DFT results

We ran DFT-r2SCAN on the bcc Mo(110) / B20 PtAl(001) junction (listed from the bottom up, matched at 20:6 surface cells, strained by up to 1%, each crystal's close-packed rows turned from the last one's by 6°) (remark: an idealized interface) and found that its net charge per unit area of the bottom Mo from Bader analysis is 1.2 e/nm² and its net charge per unit area of the upper PtAl from Bader analysis is -1.2 e/nm².
We ran DFT-r2SCAN on the bcc Mo(110) / Mo-terminated W5Si3-type Mo5Si3(110) junction (stack order bottom → top, 18:4 coincidence-lattice match, strained by at most 1.8%, twist angle 7° between consecutive crystals' close-packed rows) (remark: an idealized interface) and found that its net charge per unit area of the bottom Mo from Bader analysis is 0.6 e/nm² and its net charge per unit area of the upper Mo5Si3 from Bader analysis is -0.6 e/nm².
When the interface formed by joining the bcc molybdenum (110) and B20 CoSi (001) surfaces (stack order bottom → top, 8:3 coincidence-lattice match, strained by at most 2.2%, twist angle 10° between consecutive crystals' close-packed rows) is calculated with DFT-r2SCAN (remark: an idealized interface), the net charge per unit area of the bottom Mo from Bader analysis is 2.5 e/nm² and the net charge per unit area of the upper CoSi from Bader analysis is -2.5 e/nm².
We ran DFT-r2SCAN on the bcc Mo(110) / 7 atomic planes of N-terminated WC-type TaN(0001) / bcc Mo(110) junction (bottom-up layer order, 15:14:15 surface-cell ratio, up to 0.9% applied strain, close-packed rows parallel) (remark: an idealized interface) and found that its net charge per unit area of the bottom Mo from Bader analysis is 9.2 e/nm², its areal Bader charge density of the TaN is -18.5 e/nm² and its net Bader charge per unit area of the upper Mo is 9.2 e/nm².
When the bcc Mo(110) / 15 atomic planes of O-terminated monoclinic MoO2(010) / bcc Mo(110) junction (bottom/middle/top, surface cell ratio 12:3:12, ε_max = 2.8%, in-plane rotation of close-packed rows between adjacent crystals 12° (lower interface), 12° (upper interface)) is calculated with DFT-r2SCAN (remark: an idealized interface; a layer is distorted or partly rebuilt), the net charge per unit area of the bottom Mo from Bader analysis is 5.1 e/nm², the areal Bader charge density of the MoO2 is -10.1 e/nm² and the net Bader charge per unit area of the upper Mo is 5.0 e/nm².
When the bcc Mo(110) / 1 atomic plane of hcp Ru(0001) / bcc Mo(110) junction (bottom/middle/top, surface cell ratio 14:15:14, ε_max = 1.8%, in-plane rotation of close-packed rows between adjacent crystals 11° (lower interface), 11° (upper interface)) is calculated with DFT-r2SCAN (remark: an idealized interface; a layer is distorted or partly rebuilt), the net charge per unit area of the bottom Mo from Bader analysis is 3.4 e/nm², the net Bader charge per unit area of the Ru is -6.7 e/nm² and the net Bader charge per unit area of the upper Mo is 3.4 e/nm².
When the bcc Mo(110) / MnP-type NiSi(010) junction (stack order bottom → top, 12:3 coincidence-lattice match, strained by at most 1%, twist angle 22° between consecutive crystals' close-packed rows) is calculated with DFT-r2SCAN (remark: an idealized interface), the net charge per unit area of the bottom Mo from Bader analysis is 2.4 e/nm² and the net charge per unit area of the upper NiSi from Bader analysis is -2.4 e/nm².
We ran DFT-r2SCAN on the bcc Mo(110)/melt-quenched TiN/bcc Mo(110) junction with a TiN thickness of about 15 Å (lowest-energy of 3 small samples, layers listed bottom to top, close-packed rows parallel) (remark: a learned potential made the glass) and found that its net charge per unit area of the bottom Mo from Bader analysis is 1.5 e/nm², its areal Bader charge density of the TiN is -5.3 e/nm² and its net Bader charge per unit area of the upper Mo is 3.9 e/nm².
When the bcc Mo(001) / bcc W(001) junction (bottom → top, ε_max = 0.3%, close-packed rows ∥) is calculated with DFT-r2SCAN (remark: an idealized interface), the net charge per unit area of the bottom Mo from Bader analysis is 0.6 e/nm² and the net Bader charge per unit area of the upper W is -0.6 e/nm².
When the bcc Mo(110) / Y-terminated CrB-type YSi(010) junction (stack order bottom → top, 14:6 coincidence-lattice match, strained by at most 1.2%, twist angle 6° between consecutive crystals' close-packed rows) is calculated with DFT-r2SCAN (remark: an idealized interface), the net charge per unit area of the bottom Mo from Bader analysis is -1.4 e/nm² and the net charge per unit area of the upper YSi from Bader analysis is 1.4 e/nm².
When the bcc Mo(110) / about 10 Å of melt-quenched W2C / bcc Mo(110) junction (the lowest in energy of 3 small samples, listed from the bottom up, close-packed rows parallel) is calculated with DFT-r2SCAN (remark: a learned potential made the glass; the film has reacted with the leads), the net charge per unit area of the bottom Mo from Bader analysis is 3.7 e/nm², the areal Bader charge density of the W2C is -6.9 e/nm² and the net Bader charge per unit area of the upper Mo is 3.2 e/nm².
When the junction formed by inserting 2 atomic layers of (110)-oriented bcc tantalum between two (110) faces of bcc molybdenum (bottom → top, ε_max = 3.1%, close-packed rows ∥) is calculated with DFT-r2SCAN (remark: an idealized interface), the net charge per unit area of the bottom Mo from Bader analysis is -2.3 e/nm², the net Bader charge per unit area of the Ta is 4.6 e/nm² and the net Bader charge per unit area of the upper Mo is -2.3 e/nm².
When the bcc Mo(110) / 3 atomic planes of N-terminated rock-salt TiN(111) / fcc Cu(111) junction (listed from the bottom up, matched at 10:9:12 surface cells, strained by up to 1.9%, each crystal's close-packed rows turned from the last one's by 0° then 29°) is calculated with DFT-r2SCAN (remark: an idealized interface), the net charge per unit area of the bottom Mo from Bader analysis is 10.2 e/nm², the areal Bader charge density of the TiN is -14.8 e/nm² and the net Bader charge per unit area of the upper Cu is 4.5 e/nm².
When the interface formed by joining the bcc molybdenum (110) and C40 NbSi2 (0001) surfaces (stack order bottom → top, 11:4 coincidence-lattice match, strained by at most 2.4%, twist angle 11° between consecutive crystals' close-packed rows) is calculated with DFT-r2SCAN (remark: an idealized interface), the net charge per unit area of the bottom Mo from Bader analysis is 0.8 e/nm² and the net charge per unit area of the upper NbSi2 from Bader analysis is -0.8 e/nm².
When the bcc Mo(001) / fcc Ir(001) junction (listed from the bottom up, matched at 10:13 surface cells, strained by up to 0.8%, each crystal's close-packed rows turned from the last one's by 15°) is calculated with DFT-r2SCAN (remark: an idealized interface), the net charge per unit area of the bottom Mo from Bader analysis is 7.1 e/nm² and the net Bader charge per unit area of the upper Ir is -7.1 e/nm².
When the bcc Mo(110) / L12 Al3Zr(111) junction (listed from the bottom up, matched at 12:3 surface cells, strained by up to 2.9%, close-packed rows parallel) is calculated with DFT-r2SCAN (remark: an idealized interface), the net charge per unit area of the bottom Mo from Bader analysis is -4.0 e/nm² and the net charge per unit area of the upper Al3Zr from Bader analysis is 4.0 e/nm².